Computed values

GGA-PBEsol run on Fe5Co2Ni (R3m), +3.6% biaxial strain in (0001), no Poisson relaxation finished: magnetic moment per atom = 2.17 μ_B/atom